DFT results

| crystal | space group | method | result |
|---|---|---|---|
| AgBSe2 | I-42d | r2SCAN+rVV10 | mass per unit volume 6.09 g/cc; E_compound − E_competing phases 45 meV/atom; cohesive energy of the solid 3.85 eV/atom |
| Ge2SeTe | R-3m | r2SCAN+rVV10 | mass per unit volume 5.57 g/cc; E_compound − E_competing phases 20 meV/atom; cohesive energy of the solid 3.46 eV/atom |
| Al4CaMo2 | I4/mmm | r2SCAN meta-GGA | mass per unit volume 4.64 g/cc; DOS at the Fermi level 0.54 per eV per atom |
| LiZnP | F-43m | r2SCAN+rVV10 | mass per unit volume 3.73 g/cc; E_compound − E_competing phases -132 meV/atom; cohesive energy of the solid 2.93 eV/atom |